1. MgTe (F-43m), (110) surface: the study of adsorption in HSE06+D4 (starting from r²SCAN's structures) HSE06+D4 adsorption energy of oxygen 1.03 eV, HSE06+D4 adsorption energy of sulfur 0.22 eV, E_ads(O) − E_ads(S) (HSE06+D4) 0.813 eV
2. Cu2ZnSnTe2Se2 (C2): DFT-r2SCAN volumetric mass density 5.83 g cm⁻³, formation energy with respect to competing phases 35 meV per atom, E_coh 3.13 eV per atom
3. In6Ba11O3 (I4/mcm), (101) surface plane: DFT-r2SCAN surface energy per unit area 0.5 J m⁻²
4. Al2FeU (Cmcm): DFT-r2SCAN maximum on-site magnetic moment 1.32 Bohr magnetons, magnetisation μ0M 0.32 T, absolute value of the spin polarization at EF 49 %, energy of the lowest non-ferromagnetic order relative to the ferromagnetic state 36 meV per magnetic atom
5. La10Sn3Bi3 (P-62m): r²SCAN+rVV10 elongation of the equilibrium morphology 1, degree of flatness of the equilibrium particle shape 1.135, relative area of the most exposed facet family in the Wulff construction 36 %, area-weighted mean surface energy from the Wulff construction 0.94 J m⁻², E_form (5 nm NP) -0.677 eV per atom, sphericity (Wulff construction) 0.95
6. Fe4Ta4Si7 (I4/mmm), (310) surface plane: DFT-r2SCAN surface energy per unit area 2.4 J m⁻²
7. PtSr2As2 (Cmc21), (130) surface plane: the study of adsorption in HSE06 (starting from r²SCAN's structures) (remark: at this coverage) ΔE_H* (HSE06) -0.21 eV, ΔΔE_ads(H − S) from HSE06 hybrid DFT 0.97 eV
8. Zn3Ni2Ge (Fd-3m): r²SCAN+rVV10 bulk modulus 146 GPa
9. Tb2PtZn (Fm-3m), neutral Zn vacancy, Zn-rich: DFT-r2SCAN formation enthalpy 0.6 eV
10. Mo5Nb2Ti5 (C2/m): DFT-r2SCAN spin polarization of the current (negative for minority spin) 0.00 %, min. plasma freq. over all directions 2.90 eV, largest principal plasma frequency 4.24 eV, resistivity × mean free path (ρλ) 11.7 10⁻¹⁶ Ω m², best-axis ρλ product 9.9 10⁻¹⁶ Ω m², resistivity scaling figure of merit ρ0 × λ (worst axis) 17.3 10⁻¹⁶ Ω m²
11. AlHf3C (Cmcm): DFT-r2SCAN elastic shear modulus 110 GPa, modulus of elasticity in tension 266 GPa
12. Rb3PS4 (rubidium tetrathiophosphate) (Pnma), (010) surface plane: r²SCAN+rVV10 surface energy per unit area 0.3 J m⁻²
13. AlK3O3 (C2/m): an optimally tuned hybrid computed band-gap energy 6.3 eV
14. Sn3NiHf5 (P63/mcm), (11-22) surface plane, spin-unpolarized: DFT-PBEsol surface energy per unit area 1.7 J m⁻²
15. Bi2Zr (Pnnm): DFT-r2SCAN cell volume per atom 27 Å³ per atom
16. Sc35FeSb18P18 (P3m1), element: Fe: r²SCAN, calibrated δIS(⁵⁷Fe) 0.74 mm/s
17. YIr2Si (P63/mmc): r²SCAN+rVV10 formation energy from the elements -1.0 eV per atom
18. Ti3GeO8 (C222): DFT-HSE06 computed band-gap energy 4.0 eV
19. Mo5Ta6Ti (Cmmm), (010) surface plane: DFT-r2SCAN adsorption energy E_ads of H at the r2SCAN level -1.116 eV
20. Ta2Ti2C3 (C2/m), rich: C: DFT-r2SCAN γ (most stable face and termination, C-rich limit) 2.08 J m⁻², Φ (lowest-energy face, lowest-energy termination, C-rich limit) 3.98 eV
21. CdY2 (I4/mmm): r²SCAN+rVV10 magnetic moment per atom 0.0 μB per atom
22. AuTi7(CO3)16 (P-1): DFT-r2SCAN cell volume per atom 11 Å³ per atom
23. Pt2ZnAl (Fm-3m): DFT-r2SCAN formation energy from the elements -0.8 eV per atom
24. Nb4LiS8 (R3m): DFT-r2SCAN formation energy from the elements -1.3 eV per atom
25. SnZnAg2TeS3 (Cm): r²SCAN+rVV10 formation energy from the elements -0.4 eV per atom
26. GaBa2Se4 (P21/c): r²SCAN+rVV10 formation energy from the elements -1.7 eV per atom
27. CdBaAsF (P4/nmm), (101) surface plane: r²SCAN+rVV10 surface energy per unit area 0.8 J m⁻²
28. Ni4YB (P6/mmm): DFT-r2SCAN cell volume per atom 12 Å³ per atom
29. InP3 (indium triphosphide) (R-3m): r²SCAN+rVV10 formation energy from the elements -0.2 eV per atom
30. Au3La5 (P63/mcm): DFT-r2SCAN cell volume per atom 30 Å³ per atom
31. fct PtCo: r²SCAN+rVV10 volumetric mass density 15.98 g cm⁻³, formation energy with respect to competing phases 5 meV per atom, E_coh 5.69 eV per atom, electronic density of states at the Fermi level N(EF) 0.69 per eV per atom; vs observed: PtCo (phase not stated): density = 15.7 g/cm³ (X-ray density)
32. MgK2Te2 (Ibam), (100) surface plane: r²SCAN+rVV10 surface energy per unit area 0.3 J m⁻²